First-principles data

a mean-field microkinetic model on optB88-vdW//rev-vdW-DF2 (worse than guessing on published processes) run on Mo(PhMe)2/purge/H2O/purge recipe for thermal ALD of Mo on Mo(110), doses: 10 Pa for 2 s then 100 Pa for 10 s, with 5 s purges (remark: this model missed its lab check; the model has no sink for the precursor's carbon, so any that stays limits growth; saturation is unsure, as dense layers rebuild the surface; no growth of Mo, with solid MoO2 favoured; that may be false, as this functional puts deposition too far uphill; the lack of growth may be false, as a ligand can't leave in the model) finished: net Mo growth per cycle (100 °C) = 0.00 atoms/nm²